r2SCAN+rVV10 predicts that the reaction N-Si(SiCl3)Cl2* + NH2 → N-Si(SiCl3)Cl(NH2)* + Cl (ligand's substitution by a radical; following N-H* + Si2Cl6 → N-Si(SiCl3)Cl2* + HCl; the grafted Si is bonded to one NH of the surface; SiCl3 = trichlorosilyl) on β-Si3N4(0001) with 6.0 NH2 and 6.0 NH per nm² (1.50 nm² cell) has a Hirshfeld atomic charge q of the Cl reaction center at the transition state of -0.10 e, a Hirshfeld atomic charge q of the N reaction center at the transition state of -0.15 e, a slab HOMO energy vs. vacuum after reaction (any gas-phase product removed) of -4.92 eV, a vacuum-aligned lowest empty level of the slab after reaction and purge of any gaseous product of -1.33 eV and a Δμ⊥ per cell after the step vs. the surface before it (positive outward, any gas product removed) of 0.03 e Å.